PBE linear response, Monte Carlo gives TiFeCo2 in Fm-3m (transition: Curie) a TC (linear response) of 1150 K.